Calculated properties

Crystal & Space group & System & Theory & Remark & Substitutional energy [eV] \\
\hline
cobalt aluminide & P4/mmm & Ge at the Al position, biaxial ε$_∥$ = -0.5% on (001), doping level 1/16 & GGA-PBE & - & 1.01 \\
Bi$_2$Sb$_2$Se$_3$Te$_3$ & P-1 & P at the Se position (3-fold site), 1 of 9 replaced & GGA-PBEsol & - & 1.22 \\
SnGe$_3$ & R3m & B at the Ge position (next to 1 Ge and 3 Sn), 1 of 21 replaced & SevenNet-l3i5 (machine-learned potential) & - & 0.95 \\
CoCu$_2$Al & P4mm & Au at the Cu position (next to 2 Al, 4 Co and 8 Cu), 1 of 16 replaced & r²SCAN & doubtful: it includes the strain energy of another functional's geometry & 0.11 \\
Na$_2$BiSbO$_6$ & R3 & Mg at the Na position (site 2 of 2), 1 of 8 replaced & MACE-MPA-0 (machine-learned potential) & - & -1.88 \\
SnSi$_3$O$_8$ & Pmmm & Ag at the Si position (site 1 of 3), 1 of 9 replaced & DFT-LDA & doubtful: it includes the strain energy of another functional's geometry & 10.73 \\
Sr$_2$PdO$_3$ & Immm & N at the O position (next to 1 Pd), 1 of 15 replaced & r²SCAN & - & 4.49 \\
MgCd$_2$S$_3$ & P6$_3$mc & Hg at the Cd position (site 2 of 2), 1 of 12 replaced & SCAN & doubtful: it includes the strain energy of another functional's geometry & 1.25 \\
PbCdSSe & P3m1 & Ag at the Cd position, 1 of 9 replaced & rev-vdW-DF2 & doubtful & 1.05 \\
Si$_4$C$_3$Ge & P-4m2 & P at the C position (site 2 of 2), 1 of 12 replaced & GGA-PBEsol & - & 1.31 \\
In$_3$Al$_2$P$_5$ & Cm & Ge at the P position (site 4 of 5), 1 of 15 replaced & GGA-PBE & - & 1.68 \\
Pt5InP & P4/mmm & Zn substituting for In, 1 in 4 & GGA-PBEsol & doubtful: it includes the strain energy of another functional's geometry & 0.07 \\